Simulation summary

- HfNbSiGeO8 (I-4m2): DFT (LDA) volume 11 A^3/atom